Simulation summary

[r2SCAN] La3Ni4Ge4 in Immm: shear elastic modulus = 34 GPa, Young modulus = 92 GPa
[r2SCAN+rVV10] Ba5In4Te4S7 in Imm2: crystallographic density Dx = 4.94 g/cm³, decomposition energy ΔEd (compound minus competing phases) = 1 meV/atom, atomisation energy per atom = 4.23 eV/atom
[r2SCAN+U] BaGa₂O₉P₂ in No. 5: bulk modulus B = 67 GPa
[the Boltzmann equation for a metal (on r2SCAN's electron-phonon coupling, with PBEsol's spin-orbit correction)] AuHf in No. 129: r2SCAN electron mean free path at 300 K, including any spin-orbit correction = 8.6 nm, phonon-limited electrical resistivity at 300 K (r2SCAN, including any spin-orbit correction) = 18.41 μΩ cm, electrical resistivity of a square nanowire 8 nm wide at 300 K (r2SCAN, with any SOC correction) = 29.1 μΩ cm, electron Drude lifetime τD at T = 300 K from r2SCAN, with spin–orbit correction if any = 14.3 fs, ρ_max/ρ_min over directions (r2SCAN, SOC-corrected where applicable) = 2.16, electrical resistivity due to phonon scattering at 300 K in the direction of highest conductivity (r²SCAN plus any spin-orbit coupling correction) = 15.12 μΩ cm